Within transition-state theory on rev-vdW-DF2//r2SCAN+rVV10, HfCl4 adsorbed on α-cristobalite SiO2(101) (Si-H coverage 4.9 nm⁻²) (10 Pa gas pressure, 1.63 nm² cell) (remark: not checked against measurements) is found to have a log10 of the equilibrium fractional coverage by the intact molecule, ignoring reactions (250 °C) of -9.9.